r2SCAN run on polar orthorhombic HfO2 (space group Pca2_1) with 3.12% of the cations replaced by Sr and 6.25% by Nb, stress-free, one Hf29Nb2SrO64 SQS, monodomain, 1 = long axis, 3 = polarization direction with fluorite as the nonpolar reference (remark: not checked against measurements) finished: elastic constant C11 = 357 GPa, elastic constant C22 = 398 GPa, elastic constant C33 = 388 GPa, elastic constant C23 = 129 GPa, elastic constant C13 = 103 GPa, elastic constant C12 = 137 GPa
HSE06 on r²SCAN geometries run on InSb:Cd (F-43m, N_Cd = 9.0×10²⁰ cm⁻³, 6.25% of In sites), non-SOC calculation, ordered array of charge-neutral dopants, undoped r2SCAN+rVV10 cell parameters (remark: not checked against measurements) finished: dopant scattering potential for holes (rms matrix element times cell volume, between states 0.68 Å⁻¹ apart and 0.27 eV from the band edge) = 72 eV Å³
r2SCAN run on amorphous In-Ga-Zn oxide (In:Ga:Zn = 1:4:1), O atom (bonded to 1 In and 2 Ga; 3.05 Å from the defect) at interstitial H (charge -1; as a hydroxyl; nearest metals Zn at 2.4 Å, Ga at 2.5 Å, Zn at 2.6 Å, Ga at 2.6 Å and In at 3.1 Å) (remark: not checked against measurements; a learned potential made the glass; metals trap two of the electrons, and in HSE06 such forms are almost never as stable as charge +1; includes a lasting rearrangement of the glass; without the cell's charged background, about 0.2 eV higher per unit of positive charge; with the core hole its sign may differ) finished: initial-state O 1s binding-energy shift (relative to its element's mean in the defect-free film) = 0.20 eV, initial-state O 1s binding-energy shift (relative to the same atom without the defect) = 0.10 eV
ωB97X-D3(BJ) run on transition state of the gas-phase ligand exchange Rh(MeCp)(chd) + AlCl3 → Rh(chd)Cl + Al(MeCp)Cl2, singlet path, step 1 of 2; chd: 1,3-cyclohexadiene finished: magnitude of the imaginary frequency = 69 cm-1, total Hirshfeld charge on the first reactant's atoms = 0.37 e
HSE06-D3(BJ)//r²SCAN+rVV10 run on β-Si3N4(0001) slab with 6.0 NH2 and 6.0 NH surface sites per nm², reaction N-H* + Mg(EtCp)2 → N-Mg(EtCp)* + EtCpH (first ligand exchange), periodic cell with a 1.50 nm² cross section finished: lowest unoccupied level of the slab (after the step, with any gaseous product gone, relative to vacuum) = -1.18 eV
ωB97M-V/SMD//B3LYP-D4 run on first transition state in the aqueous oxidation of the Ge-Si bond of Ge(SiH3)2(OH)-SiH3 (a cluster model of SiGe) by H2O2 with HF, 3 further explicit waters, etchant at 1 mol/L, its parts already together, multistep oxidation; at this point: Si-F forms finished: Ge-Si Wiberg bond order (bond to the leaving group) = 0.95, intrinsic atomic orbital charge on the central Ge = 0.28 e, intrinsic atomic orbital charge on the leaving Si = 0.53 e
DD-r²SCAN run on rhombohedral AlLaO3, nickel substituting for aluminum (Ni_Al), most favourable atomic arrangement for each defect charge (remark: rough, as the host's stress is far from linear; the supercell may bias an open shell's anisotropy; not checked against measurements) finished: slope of the formation energy with tensile biaxial strain in the (001) plane (charge 0) = -47 meV/%, slope of the formation energy with tensile strain under uniaxial stress along [100] (charge 0, minimum over orientations) = -26 meV/%, slope of the formation energy with tensile strain under uniaxial stress along [100] (charge 0, maximum over orientations) = 5 meV/%
G0W0@ωB97X-D3(BJ)//ωB97X-D3(BJ) run on gaseous NiF(iPr-amd), name: (N,N'-diisopropylacetamidinato)fluoronickel (remark: not checked against measurements) finished: binding energy of occupied level 25 (counted from the highest, with levels of like energy grouped) = 13.8 eV, binding energy of occupied level 26 (counted from the highest, with levels of like energy grouped) = 13.9 eV, binding energy of occupied level 27 (counted from the highest, with levels of like energy grouped) = 14.2 eV, binding energy of occupied level 28 (counted from the highest, with levels of like energy grouped) = 14.3 eV, binding energy of occupied level 29 (counted from the highest, with levels of like energy grouped) = 14.5 eV, binding energy of occupied level 30 (counted from the highest, with levels of like energy grouped) = 14.6 eV
r2SCAN run on amorphous In-Ga-Zn oxide (In:Ga:Zn = 2:1:3), In atom (bonded to 5 O; 3.11 Å from the defect) at an O vacancy (charge 0; the missing O was bonded to 2 In and 1 Zn; nearest metals In at 1.7 Å, In at 2.2 Å, Zn at 2.4 Å, In at 3.0 Å and In at 3.1 Å) (remark: such values missed their lab check, which had only other elements; a learned potential made the glass) finished: quadrupole coupling C_Q of ¹¹⁵In = -289 MHz, field-gradient asymmetry η = 0.35
r2SCAN run on a-GaZnO (Ga:Zn = 2:1), Zn atom (bonded to 3 O; 3.04 Å from the defect) at interstitial H (charge +1; as a hydroxyl; nearest metals Ga at 2.3 Å, Ga at 2.4 Å, Ga at 2.6 Å, Zn at 2.6 Å and Zn at 3.0 Å) (remark: not checked against measurements; a learned potential made the glass; without the cell's charged background, about 0.2 eV higher per unit of positive charge; with the core hole its sign may differ) finished: initial-state Zn 1s binding-energy shift (relative to its element's mean in the defect-free film) = 0.83 eV, initial-state Zn 1s binding-energy shift (relative to the same atom without the defect) = 0.06 eV
r²SCAN+rVV10 run on SiO2(101) surface (α-cristobalite) bearing 4.9 OH/nm² as single silanols, reaction O-Sb(OEt)2* + Se(SiMe3)2 → O-Sb(OEt)(Se(SiMe3))* + SiMe3(OEt) (ligand swap with a co-reactant; following O-H* + Sb(OEt)3 → O-Sb(OEt)2* + EtOH; the grafted Sb is bonded to one O of the surface), 1.63 nm² slab cell finished: length of the new Sb-Se bond in the product = 2.54 Å
ωB97M-V/SMD//B3LYP-D4 run on the aqueous cleavage of the Si-N bond of SiF3-N(SiH3)2 (a cluster model of silicon nitride) by acid hydrolysis with H3O⁺, 2 further explicit waters, etchant at 1 mol/L, associative path (remark: this method missed its lab check; the change with temperature is unreliable; ωB97M-V's Si-N barriers are far below those from measured etch rates) finished: Gibbs energy barrier at 80 °C (largest rise from the reactants or any minimum reached first) = 85.3 kJ/mol, log10 of the Eyring rate per bond in s⁻¹ (80 °C, 1 mol/L of etchant) = 0.3, Gibbs energy barrier at 160 °C (largest rise from the reactants or any minimum reached first) = 101.4 kJ/mol, log10 of the Eyring rate per bond in s⁻¹ (160 °C, 1 mol/L of etchant) = 0.7
r2SCAN run on a-InGaZnO (In:Ga:Zn = 3:2:1), In atom (bonded to 6 O; 3.57 Å from the defect) at an O vacancy holding one H (charge -1; as H on metal; the missing O was bonded to 1 In, 1 Ga and 1 Zn; nearest metals In at 1.7 Å, Ga at 1.8 Å, Ga at 2.7 Å, Ga at 3.1 Å and In at 3.7 Å) (remark: not checked against measurements; a learned potential made the glass; metals trap two of the electrons, and in HSE06 such forms are almost never as stable as charge +1; includes a lasting rearrangement of the glass; without the cell's charged background, about 0.2 eV higher per unit of positive charge; with the core hole its sign may differ) finished: initial-state In 1s binding-energy shift (relative to its element's mean in the defect-free film) = 0.07 eV, initial-state In 1s binding-energy shift (relative to the same atom without the defect) = 0.06 eV
r2SCAN run on a-InGaZnO (In:Ga:Zn = 4:1:1), In atom (with a share of the trapped electrons; neighbours O at 2.13, 2.23, 2.25 and 2.53 Å; nearest metal In at 2.96 Å; 1.79 Å from the defect) at an O vacancy (charge 0; the missing O was bonded to 4 In; nearest metals In at 1.8 Å, In at 2.1 Å, In at 2.2 Å, In at 2.8 Å and In at 3.5 Å) (remark: a learned potential made the glass; includes a lasting rearrangement of the glass) finished: gain of s electrons in the atom's sphere (relative to the same atom without the defect) = 0.15
HISS run on substitutional N on an O site near the amorphous Al2O3/amorphous In3GaZn2O8 interface, 6.9 angstroms inside the In3GaZn2O8 (amorphous) from interface 1 (remark: one site in one model; the glass itself may hold the carrier; includes a wider rearrangement of the stack; the same calculation in HSE06 missed its lab check) finished: transition level above valence band of amorphous In3GaZn2O8 (+3/-1) = 2.27 eV
LDA run on Ruddlesden-Popper phase Sr5Ti4O13 with 2 Ba substituted for Sr in a cell of 2 formula units, lowest arrangement found, stress-free, space group Aea2, the ideal Ruddlesden-Popper cell's axes a ≤ b (remark: not checked against measurements) finished: lattice constant a = 3.873 Å, lattice constant b = 3.873 Å, lattice constant c = 35.628 Å, volume per formula unit = 267.21 Å³, mean bond angle at the anions that join octahedra = 177.6 degrees
r²SCAN ΔSCF on r²SCAN+rVV10 geometries run on bare β-Ga2O3(010), surface Ga atom (bonded to 4 O; 0.5 Å below the adsorbate-free surface's top heavy atom) beside reacted BCl3 (split into BCl2 (on Ga and O) and Cl (on Ga)), coverage 0.73 per nm² (remark: its lab check passed, but had no case like this; the surface is metastable, as it has a lower form; other products may be lower) finished: core-level Ga 2p3/2 binding-energy shift (relative to the substrate's own line) = 0.88 eV, initial-state part of the Ga 2p3/2 shift (relative to the substrate's own line) = 0.95 eV, final-state (screening) part of the Ga 2p3/2 shift (relative to the substrate's own line) = -0.07 eV
HSE06 run on corundum (Al2O3), carbon substituting for aluminum (C_Al), μ_tot(q = -1) = 0 μB, μ_tot(q = -2) = 1 μB, q = -1 in a metastable atomic configuration (remark: it has rearranged away from the named sites; one charge is never the lowest (negative U); such values missed their lab check) finished: relaxation energy (charge -1, from the geometry of charge -2) = 2.67 eV, relaxation energy (charge -2, from the geometry of charge -1) = 2.17 eV
rev-vdW-DF2 run on reaction SiH2Cl2* → SiH2Cl* + Cl* on Ni/Si-terminated NiSi(111) precovered with 1.9 (Cp) per nm², simulation cell of 1.54 nm² in the surface plane (remark: this method missed its lab check on clean surfaces' barriers; getting through the layer probably has a higher barrier; only an estimate, as no saddle converged; the clean surface's cell may differ in width; the clean surface's value is doubtful; it binds differently on the clean surface) finished: energy of the transition state less that on the clean surface, both relative to the gas = -0.34 eV
harmonic transition-state theory on RPBE//rev-vdW-DF2 run on bond scission in adsorbed SiBr2I yielding SiBrI* + Br* on the Si/Ti-terminated (131) plane of the C54 polymorph of TiSi2 (Miller indices for a < b < c) (remark: a bond is so stretched that an adsorbate may be little more than its pieces) finished: log10 of the backward rate constant in s⁻¹ (300 °C, per site at unit coverages) = 1.0
r²SCAN ΔSCF on r²SCAN+rVV10 geometries run on clean Co(0001), F atom (bonded to 3 Co of the surface; one of 2 alike) of the adsorbed product of the step WF5* → WF4* + F* (earlier: WF6 dissociates at its bond to F), at a coverage of 1.19/nm² (remark: its lab check passed, but had no case like this; the product may have lower forms) finished: core-level F 1s binding energy (from the Fermi level, calibrated to one measured line) = 683.75 eV
PBEsol at r²SCAN's lattice run on AlN, oxygen–scandium complex (O_N–Sc_Al), charge -1, Cs symmetry, atom: the defect's O, with 3 Al and 1 Sc as neighbours finished: single-atom (Einstein) wavenumber (stiffest axis, with all other atoms held) = 697 cm-1
r²SCAN+rVV10 on rev-vdW-DF2 geometries run on clean Au(111), ordered monolayer of the amine C4H11N (R-NH2 → RNH2*, R = butyl), grafting density 3.92 molecules/nm², 2 per simulation cell (remark: not checked against measurements; without the herringbone reconstruction) finished: work function of the uncoated surface = 5.30 eV
harmonic transition-state theory on optB88-vdW//rev-vdW-DF2 run on RhCl(CO)2* → RhCl(CO)* + CO* on Rh(100) (remark: the same calculation in rev-vdW-DF2 missed its lab check on barriers; it probably has a faster way to split) finished: log10 of the forward rate constant in s⁻¹ (200 °C) = 12.3, log10 of the forward rate constant in s⁻¹ (300 °C) = 12.4, log10 of the forward rate constant in s⁻¹ (400 °C) = 12.5, log10 of the backward rate constant in s⁻¹ (300 °C, per site at unit coverages) = 9.2, log10 of the reaction probability per collision from the gas (300 °C) = 0.0